{"compound": "Mg2LaY2", "space_group": "Cmcm", "system": "(001) surface, 8.2 Å film", "method": "r2SCAN meta-GGA", "surface energy per unit area [J m-2]": 0.93}
{"compound": "LaNi4Ge2(101)", "space_group": "I4/mcm", "system": "10.5 Å thick", "method": "MACE-MPA-0 (machine-learned potential)", "surface energy per unit area [J m-2]": 1.30}
{"compound": "Ti4C2AsP(11-20)", "space_group": "P-6m2", "system": "4.7 Å thick", "method": "DFT-LDA", "remark": "doubtful: it includes the strain energy of another functional's geometry", "surface energy per unit area [J m-2]": 2.64}
{"compound": "RbKMgH4(100)", "space_group": "I4mm", "system": "6.1 Å thick", "method": "DFT-LDA", "remark": "doubtful: it includes the strain energy of another functional's geometry", "surface energy per unit area [J m-2]": 0.49}
{"compound": "Ti2WRh(110)", "space_group": "P4/mmm", "system": "6.6 Å thick", "method": "r²SCAN+rVV10", "surface energy per unit area [J m-2]": 2.96}
{"compound": "KNaTl2O2(010)", "space_group": "Cm", "system": "5.3 Å thick", "method": "WC", "remark": "doubtful: it includes the strain energy of another functional's geometry", "surface energy per unit area [J m-2]": 0.44}
{"compound": "Sr3Ca5", "space_group": "R-3m", "system": "(11-20) surface, 10.0 Å film", "method": "r2SCAN meta-GGA", "surface energy per unit area [J m-2]": 0.50}
{"compound": "CuAl5", "space_group": "Pmmm", "system": "(110) surface, 11.2 Å film", "method": "HSE06 hybrid DFT", "remark": "doubtful: it includes the strain energy of another functional's geometry", "surface energy per unit area [J m-2]": 0.81}
{"compound": "LaN2(110)", "space_group": "Fm-3m", "system": "8.1 Å thick", "method": "PET-OMAD-S (machine-learned potential)", "surface energy per unit area [J m-2]": -1.04}
{"compound": "Fe3CoNi(11-20)", "space_group": "R3m", "system": "7.4 Å thick", "method": "PET-OMat-S (machine-learned potential)", "remark": "not the ground state", "surface energy per unit area [J m-2]": 2.37}
{"compound": "Ca2Pd2In3", "space_group": "C2/m", "system": "(100) surface, 9.5 Å film", "method": "HSE06 hybrid DFT", "remark": "doubtful: it includes the strain energy of another functional's geometry", "surface energy per unit area [J m-2]": 0.82}
{"compound": "Rh4Ni", "space_group": "I4/mmm", "system": "(101) surface, 7.9 Å film", "method": "HSE06 hybrid DFT", "remark": "doubtful: it includes the strain energy of another functional's geometry", "surface energy per unit area [J m-2]": 2.55}
{"compound": "TiAlNb2C4(010)", "space_group": "C2/m", "system": "4.6 Å thick", "method": "PET-OMat-S (machine-learned potential)", "surface energy per unit area [J m-2]": 2.94}
{"compound": "Ti5InBi2(100)", "space_group": "I4/mcm", "system": "10.6 Å thick", "method": "r²SCAN+SOC", "remark": "doubtful: it includes the strain energy of another functional's geometry", "surface energy per unit area [J m-2]": 1.34}
{"compound": "Ba2SrB2O6(100)", "space_group": "C2/m", "system": "8.5 Å thick", "method": "N12", "surface energy per unit area [J m-2]": 0.69}
{"compound": "RbInPo(001)", "space_group": "Cmcm", "system": "8.3 Å thick", "method": "HSE06 hybrid DFT", "remark": "doubtful: it includes the strain energy of another functional's geometry", "surface energy per unit area [J m-2]": 0.26}
{"compound": "Sr2Cu2Zn(100)", "space_group": "Immm", "system": "4.2 Å thick", "method": "HISS", "remark": "doubtful: it includes the strain energy of another functional's geometry", "surface energy per unit area [J m-2]": 0.57}
{"compound": "La8AuZn2(110)", "space_group": "C2/m", "system": "10.0 Å thick", "method": "mBEEF", "remark": "doubtful: it includes the strain energy of another functional's geometry", "surface energy per unit area [J m-2]": 0.80}
{"compound": "MgY2Rh3(10-10)", "space_group": "P-3m1", "system": "12.1 Å thick", "method": "PET-OMat-S (machine-learned potential)", "surface energy per unit area [J m-2]": 1.39}
{"compound": "Hf3Mo2Pd(010)", "space_group": "Cmmm", "system": "6.9 Å thick", "method": "DFT-LDA", "remark": "doubtful: it includes the strain energy of another functional's geometry", "surface energy per unit area [J m-2]": 2.97}
{"compound": "FrMnBr3(10-10)", "space_group": "P6_3/mmc", "system": "13.2 Å thick", "method": "DFT (PBEsol)", "remark": "not the ground state", "surface energy per unit area [J m-2]": 0.10}
{"compound": "K5H3F2(010)", "space_group": "C2/m", "system": "5.8 Å thick", "method": "SevenNet-l3i5 (machine-learned potential)", "surface energy per unit area [J m-2]": 0.40}
{"compound": "roterbärite (CuPdBiSe3)", "system": "(001) facet, 6.7 Å thick", "method": "r²SCAN+D3(BJ)-ATM", "surface energy per unit area [J m-2]": 0.39}
{"compound": "Co2Ge3(010)", "space_group": "C2/c", "system": "9.9 Å thick", "method": "r2SCAN meta-GGA", "surface energy per unit area [J m-2]": 1.13}
{"compound": "BaCo2F6(11-20)", "space_group": "P-31m", "system": "10.6 Å thick", "method": "DFT (PBEsol)", "surface energy per unit area [J m-2]": 0.44}
{"compound": "LiBaP(11-20)", "space_group": "P6_3/mmc", "system": "6.7 Å thick", "method": "HSE06 hybrid DFT", "surface energy per unit area [J m-2]": 0.82}
{"compound": "TiSiNbGe3(100)", "space_group": "C2", "system": "8.6 Å thick", "method": "r2SCAN meta-GGA", "surface energy per unit area [J m-2]": 1.57}
{"compound": "Mo2Ni(101)", "space_group": "I4/mcm", "system": "5.5 Å thick", "method": "r2SCAN meta-GGA", "surface energy per unit area [J m-2]": 2.86}
{"compound": "Li2PtH6 (lithium hexahydridoplatinate(IV))", "space_group": "Fm-3m", "system": "(111) facet, 15.3 Å thick", "method": "HSE06 hybrid DFT", "surface energy per unit area [J m-2]": 0.14}
{"compound": "NbRu3Ge2", "space_group": "P4/mmm", "system": "(110) surface, 6.3 Å film", "method": "DFT (PBEsol)", "surface energy per unit area [J m-2]": 1.81}
{"compound": "Rb3K2AgSb2(11-20)", "space_group": "R-3m", "system": "9.1 Å thick", "method": "MS-B86bl", "remark": "doubtful: it includes the strain energy of another functional's geometry", "surface energy per unit area [J m-2]": 0.28}
{"compound": "GaSb (gallium(III) antimonide)", "space_group": "P4_2/mnm", "system": "(001) facet, 8.7 Å thick", "method": "vdW-DF2", "remark": "doubtful: it includes the strain energy of another functional's geometry", "surface energy per unit area [J m-2]": 0.34}